O vacancy near the interface of a-Al2O3 on In2O3(001) in the bixbyite (Ia-3) structure, 0.1 Å into the amorphous Al2O3 from interface 1, at a site bonded to 2 Al + 2 In
functional: TASK
remark: one site in one model; a metastable level in HSE06; a nearby site is lower; a lower state of another sort isn't counted; includes a wider rearrangement of the stack; not converged with the cell's size; a lower structure may be missing; the same calculation in HSE06 missed its lab check
charge-transition level (+2/+1) above the valence band edge of bixbyite In2O3: 2.42 eV